Simulation summary

r2SCAN+rVV10 gives AgBeAuO$_{4}$ (Cmme, No. 67) a density ρ of 7.51 g/cm³, an E$_{hull}$ (compound itself excluded from the hull) of 68 meV atom⁻¹ and an atomisation energy per atom of 4.12 eV per atom. r²SCAN predicts that a neutral missing O atom in pyrite IrO$_{2}$ (O-rich) has a ΔE$_{f}$ of 4.1 eV. r²SCAN gives Ta5Ga2Sn (Fmmm) a shear modulus μ of 87 GPa and a Young modulus of 226 GPa. r2SCAN+rVV10 gives Sc8Co2Ru (C2/m) a bulk elastic modulus of 87 GPa. r²SCAN gives Ni$_{7}$Pd$_{3}$Au$_{2}$ (P$\bar{1}$, No. 2) (remark: the magnetic order is undecided) a highest magnetic moment on any atom of 0.94 Bohr magnetons, a magnetisation μ$_{0M}$ of 0.43 T, a magnitude of the spin polarization at the Fermi level of 63 % and a magnetic energy difference ΔE = E$_{other}$ − E$_{FM}$ (lowest-energy other order) of 2 meV per magnetic atom. r²SCAN predicts that Pd$_{5}$Ag$_{4}$Al(1 5 1) (Cmmm, No. 65) has an E$_{vac}$ − E$_{F}$ of 4.7 eV. r²SCAN predicts that Cs$_{3}$W$_{2}$Si$_{2}$N$_{8}$(1 0 2) (I$\bar{4}$2d, No. 122) has an E$_{vac}$ − E$_{F}$ of 4.1 eV. PBEsol predicts that Ti$_{23}$Te$_{10}$ (C2/m, No. 12) has a shear modulus μ of 51 GPa and a Young modulus of 129 GPa. r²SCAN gives CaScGe (P4/nmm, No. 129) a highest magnetic moment on any atom of 0.47 Bohr magnetons, a magnetisation μ$_{0M}$ of 0.16 T, a magnitude of the spin polarization at the Fermi level of 98 % and a magnetic energy difference ΔE = E$_{other}$ − E$_{FM}$ (lowest-energy other order) of 5 meV per magnetic atom. r²SCAN predicts that CsNa$_{2}$SrPt$_{6}$B$_{2}$ (P6/mmm, No. 191) has a shear modulus μ of 39 GPa and a Young modulus of 100 GPa. r2SCAN+U+rVV10 gives RbFe(CO3)(SeO3) (R3) an E$_{form}$ of -1.5 eV per atom. r²SCAN predicts that NaCuAl$_{2}$Si (P4/nmm, No. 129) has a calculated energy gap of 0.0 eV. r²SCAN gives Cu$_{2}$SiO$_{3}$ (Cmc2$_{1}$, No. 36) an ε$_{∞}$ (r2SCAN) of 3.82. r²SCAN predicts that FeRuSi$_{2}$ (Fm$\bar{3}$m, No. 225) has an E$_{form}$ of -0.4 eV per atom. r²SCAN gives MgRhTl (Cmcm, No. 63) a volume of 21 Å3/atom. r2SCAN+rVV10 gives Cs$_{3}$Ba$_{2}$Nb$_{2}$O$_{8}$ (Cmcm, No. 63) a volume of 23 Å3/atom. r2SCAN+rVV10 gives a neutral missing Te atom in Mg$_{9}$Zn$_{2}$As$_{4}$Te$_{5}$ (R$\bar{3}$m, No. 166) (Te-rich) a ΔE$_{f}$ of 3.2 eV. r²SCAN gives PdPtSe$_{2}$ (P4$_{2}$/m, No. 84) an E$_{form}$ of -0.4 eV per atom. r²SCAN predicts that PbCu$_{4}$Au$_{3}$O$_{12}$ (Im$\bar{3}$, No. 204) has a highest magnetic moment on any atom of 0.74 Bohr magnetons, a magnetisation μ$_{0M}$ of 0.00 T, a magnitude of the spin polarization at the Fermi level of 0.00 % and a magnetic energy difference ΔE = E$_{other}$ − E$_{FM}$ (lowest-energy other order) of -95 meV per magnetic atom. r²SCAN gives the (110) surface of LiZn2AlS4 (Pc) a surface energy per unit area of 0.5 J m⁻². r²SCAN predicts that monoclinic ClHoMoO₄ (C2/m, monoclinic) has a bulk elastic modulus of 82 GPa. LDA gives AuAl(1 0 $\bar{1}$) (P2$_{1}$/m, No. 11) an E$_{vac}$ − E$_{F}$ of 4.5 eV. r2SCAN+rVV10 predicts that Cs$_{5}$AgI$_{4}$ (P4/m, No. 83) has a volume of 46 Å3/atom. PBE0 gives NaLiCa2Lu2Si2O8F4 (I41/acd) a calculated smallest direct band-gap energy E$_{g}$,dir of 7.17 eV, a density ρ of 4.78 g/cm³ and an E$_{hull}$ (compound itself excluded from the hull) of 41 meV atom⁻¹.